compound & system & functional & remark & isotropic ²⁹Si hyperfine coupling a [MHz] & axial ²⁹Si hyperfine coupling b (A∥ = a + 2b) [MHz] \\
\hline
Si & ($\mathrm{Fe_{i}}$ + $\mathrm{Ge_{Si}}$) complex, charge +1, spin 3/2, about Cs symmetry, nucleus: Si with 4 Si at 2.33 to 2.39 Å and 1 Fe at 2.47 Å, 2.47 Å from the atom with the most spin & r2SCAN on HSE06 geometries & the isotropic part lacks core polarization & 1.91 & 1.23 \\